Computed values

According to r²SCAN, orthorhombic SmCdSn [Pnma] has a volume per atom of 26 Å3/atom.